First-principles data

LAK on r²SCAN geometries run on amorphous InGaZnO4 of low density (4.75 g/cm³), Ga atom (bonded to 4 O; 3.57 Å from the defect) at an O vacancy holding one H (charge +1; as H on metal; the missing O was bonded to 2 Ga and 1 Zn; nearest metals Ga at 1.7 Å, Ga at 1.9 Å, Zn at 2.3 Å, Ga at 3.6 Å and In at 3.8 Å) (remark: such values missed their lab check; a learned potential made the glass; the sign means little, as η is near 1) finished: ⁷¹Ga C_Q = 6.9 MHz